Simulation summary

Task: estimate the ωB97X-D3(BJ) result for an intermediate of the gas-phase ligand exchange Ir(Me-amd)(CO)2 + Si2H6 → IrH(CO)2 + CH3NC(CH3)N(CH3)SiH2SiH3 (singlet, whose only reacting bonds are the old Ir-N and the new Ir-H; Me-amd: N,N'-dimethylacetamidinate).
Answer: iridium–nitrogen distance for the bond that the reaction cleaves 2.10 Å, Mayer bond index of the Ir-N bond that the reaction cleaves 0.84, silicon–hydrogen distance for the bond that the reaction cleaves 2.78 Å, Mayer bond index of the Si-H bond that the reaction cleaves 0.06, Ir-H bond distance (bond that forms during the reaction) 1.60 Å and Mayer bond order (MBO) of the Ir–H bond created during the reaction 0.85